PBEsol on r2SCAN+rVV10 geometries gives Si substituting for Al paired with C substituting for N at the 180° domain wall on (11$\bar{2}$0) in wurtzite AlN (armchair wall between inversion domains, defect charge 0, coordinates (0.333, 0.667, 0) and (0.333, 0.667, -0.5) referred to the nonpolar parent cell, one complex in 107 Å² of wall) (remark: not checked against measurements) a defect–domain-wall binding energy (positive = attractive) of 0.039 eV and an absolute difference in defect energy between the two domains of 0.701 eV. HSE06 on r2SCAN+rVV10 geometries predicts that N in place of O at the 180° domain wall on (010) in polar orthorhombic (Pca21) HfO2 (with the tetragonal pattern kept and the polar layers in register, at +1% biaxial strain across the polar axis, charge -1, defect at (0.25, 0.75, 0.25) of the non-polar parent's cell, 3-fold O site, one defect per 53 Å² of wall) (remark: not checked against measurements; uncorrected for its images' field, which can attract the wall) has a defect–domain-wall binding energy (positive = attractive) of 0.132 eV and an absolute difference in defect energy between the two domains of 0.000 eV. r2SCAN on r2SCAN+rVV10 geometries gives V_Al at a (21$\bar{3}$0) 180° domain wall in wurtzite AlN (IDB*, kink density 1 per 2.5 cells, wall displacement via kink migration, charge -3, wall coverage one defect per 123 Å²) (remark: not checked against measurements; the wall is held partway through a step, so it depends on the defects' spacing; uncorrected for its images' field, which can attract the wall) a defect–domain-wall binding energy (positive = attractive) of 0.704 eV. r2SCAN+rVV10 gives Zr-for-Hf substitution at the (010)-plane 180° ferroelectric domain wall in o-phase (Pca2_1) Hf$_{0.5}$Zr$_{0.5}$O$_2$ (in-register polar layers, tetragonal pattern unchanged, c-axis alternating cation layers, biaxial strain -1% normal to the polar axis, defect charge 0, non-polar parent-cell position (0, 0, 0), 1 defect/53 Å² of wall) (remark: not checked against measurements) a defect–domain-wall binding energy (positive = attractive) of 0.028 eV and an absolute difference in defect energy between the two domains of 0.000 eV.